Simulation summary

We ran DFT-PBEsol on C at the Ir/SiO2 coincidence phase boundary, (111) plane of Ir against the O-terminated (0001) plane of α-quartz SiO2 (A = 0.83 nm² per solute, coincidence lattice of 13:4 surface meshes, azimuthal rotation 13.9°, SiO2 strained by -0.4% and -0.4%) (remark: not checked against measurements; an idealized interface, with no sites tried inside the SiO2; the partner has distorted; a lower, rearranged form isn't counted) and found that its segregation energy from interstitial solution in bulk iridium to the energetically most favourable site (negative if bound) is -2.07 eV.

We ran DFT (r2SCAN) on N at the coincidence interface of Ir(111) with N-terminated WC-type TaN(0001) (most stable interstitial site, solute density one per 1.02 nm², cells matched 16:13 at the surfaces, in-plane twist 13.9°, TaN strains 2.7% and 2.7%) (remark: not checked against measurements; an idealized interface, with no sites tried inside the TaN) and found that its ΔE_seg from a bulk Ir interstitial site (negative = attractive) is -1.46 eV.

We ran DFT (r2SCAN) on Ir(C) Σ11 (113)/[1-10] symmetric tilt grain boundary, fcc Ir host with C at the boundary (substitutional at an Ir site 0.5 Å from the GB plane, one solute per 0.86 nm²) (remark: this method missed its lab check; the solute relaxes over 1 Å off that site) and found that its ΔE_seg from a bulk Ir interstitial site (negative = attractive) is -0.04 eV.

When nitrogen at the coincidence-site-lattice interface between iridium (111) and nitrogen-terminated TiN(111) (A = 1.02 nm² per solute, coincidence lattice of 16:13 surface meshes, azimuthal rotation 13.9°, TiN strained by 0.8% and 0.8%) is calculated with DFT-PBEsol (remark: not checked against measurements; an idealized interface, with no sites tried inside the TiN), the segregation energy from interstitial solution in bulk iridium to the energetically most favourable site (negative if bound) is -1.66 eV.